Simulation summary

Formula & Space group & Case & Functional & Remark & Result \\
\hline
transition state of the gas-phase ligand metathesis of Si(CH$_{3}$)(OCH$_{3}$)$_{3}$ with Al(CH$_{3}$)$_{3}$ yielding Si(CH$_{3}$)$_{2}$(OCH$_{3}$)$_{2}$ and Al(CH$_{3}$O)(CH$_{3}$)$_{2}$ & - & reaction path with 2S+1 = 1 & ωB97X-D3(BJ) & - & Al-O distance (forming bond) 1.81 Å; Al-O Mayer bond order (forming bond) 0.65 \\
Cl substituting for Si at the metastable form of the coincidence interface of Si-terminated NiSi2(111) with N-terminated TiN(111) & - & one solute atom per 0.88 nm², matched at 7:12 surface cells, rotated by 10.9°, TiN strained by -2.8% and -2.8% & RPBE & not checked against measurements; an idealized interface, with no sites tried inside the TiN; the clean interface may be only metastable; the solute relaxes over 1 Å off that site & segregation energy from a substitutional site in bulk NiSi2 (negative if bound) (most stable site) -1.65 eV \\
Si0.5Ge0.5(100), with OH on each dimer's Si and H on its Ge, on alternate sides of the row & - & etch step (*GeH)(*Si)2Si(OH) + H2O(g) + H2O(g) → (*GeH)(*Si)Si(OH)2 + *SiH + H2O(g) (H2O breaking the Si-Si back bond, with a second H2O as the proton's relay), at the Si that starts bonded to O at 1.66, Si at 2.35, Si at 2.36 and Ge at 2.47 Å, whose 2.36 Å bond breaks, 1.22 nm² cell & HSE06-D3(BJ)//r²SCAN+rVV10 with a ωB97M-V cluster correction & not checked against measurements; one random arrangement of the alloy & co-adsorption energy of both molecules before reaction (negative if bound) -1.23 eV; reaction energy (from the separated reactants to the separated products) -0.63 eV; reaction energy (from the separated reactants to the adsorbed products, before desorption) -1.26 eV; desorption energy of the gaseous product 0.63 eV \\
aqueous conversion of [Cu(C8H4O4)(H2O)5] (octahedral, doublet, ligand bound by 1 carboxyl O) to [Cu(C8H4O4)(H2O)3] (square pyramidal, doublet, ligand bound by 2 carboxyl O) & - & balanced by liquid water; ligand, in any protonation state: phthalate & LC-ωPBE-D3(BJ)/SMD//B3LYP-D4 with no outer waters & not checked against measurements & standard Gibbs energy change at 25 °C -28.3 kJ/mol \\
Ir(111) surface with a 1/4 ML (2×2) oxygen overlayer in fcc hollow sites & - & surface Ir atom (bonded to 9 Ir, and to N of the adsorbate; 1.2 Å below the adsorbate-free surface's top heavy atom) beside reacted SiH2(NMe2)2 (split into C4H12N2Si (on Ir and O), H (on O) and H (on Ir)), adsorbate coverage of 0.98 per nm² & RPBE ΔSCF on r²SCAN+rVV10 geometries & its lab check passed, but had no case like this; other products may be lower & core-level Ir 4f7/2 binding energy (from the Fermi level, calibrated to one measured line) 60.74 eV; core-level Ir 4f7/2 binding-energy shift (relative to the substrate's own line) -0.07 eV \\
a-SiO$_{2}$ (4.1 OH/nm²) & - & band of the Si-O stretch of O bonded to Mo and Si (the lower in wavenumber of 2 such; one mode per cell) at the reacting site before the step O-H* + (O)2MoCl3* → (O)3MoCl2* + HCl (earlier: MoCl5 binds at O-H and loses Cl as HCl, then the grafted group loses Cl as HCl to another O-H), computational cell 1.5 nm² in area & PBEsol & such values missed their lab check in r2SCAN+rVV10; one small patch, and a learned potential made the glass; less sure, as it couples to atoms that were held & harmonic wavenumber 813 cm-1 \\
SiCl4 adsorbed on Si-terminated tetragonal MoSi2(112) precovered with 8.1 Cl per nm² & - & 1.24 nm² cell & r²SCAN+rVV10//rev-vdW-DF2 & the same calculation in rev-vdW-DF2 missed its lab check on clean surfaces; the surface itself rearranges; the layer has a lower arrangement that the search missed; may include a further rebuilding of the surface & adsorption energy (negative if bound) -0.37 eV; change in adsorption energy from the clean surface (positive if weaker) 0.06 eV \\
zinc-blende gallium arsenide & F$\bar{4}$3m & Sn-for-As substitution, charge 0, spin 1/2, about C1 symmetry, nucleus: As with 4 Ga at 2.43 to 2.46 Å, 4.09 Å from the atom with the most spin & PBEsol on HSE06 geometries & probably depends on the cell's size; sensitive to the k-mesh & quadrupole coupling eQVzz/h of ⁷⁵As 8.00 MHz; net spin on the atom (in its Voronoi cell) 0.022 electrons \\